Benchmark for Se (Pm-3m)

Lattice constant a. In the lab it is 2.97 Å (α'-Se cubic). Calculations give 2.828 Å with PBE and 2.814 Å with r2SCAN.